monoclinic Ta2RhS6 in C2/m | r²SCAN+rVV10 | C11 43.6 GPa | C12 10.7 GPa | C13 20.7 GPa | C22 218 GPa | C23 34.7 GPa | C33 192 GPa